Calculated properties

## 4H-polytype SiC(0001) with every topmost Si atom bearing one OH, ordered monolayer of the silanetriol C2H8O3Si (O-H* + R-Si(OH)3 → O-Si(OH)2R* + H2O, R = ethyl), 4.07 molecules per nm², 1 per cell
rev-vdW-DF2 results
remark: this kind of calculation missed its lab check; on the hexagonally stacked one of this polytype's two terraces; such changes were mostly too negative; the silanes aren't cross-linked; the uncoated slab has two close forms, which differ in work function
change in work function on coating (the step in the vacuum level, with no band bending): -0.10 eV

## clean Al(111), ordered monolayer of the alkyne C6H10 (R-C≡CH → RCC* + ½ H2, R = butyl), 4.15 molecules per nm², 2 per cell
rev-vdW-DF2 results
remark: this kind of calculation missed its lab check; such changes were mostly too negative; a thicker slab binds a little more weakly
change in work function on coating: -1.16 eV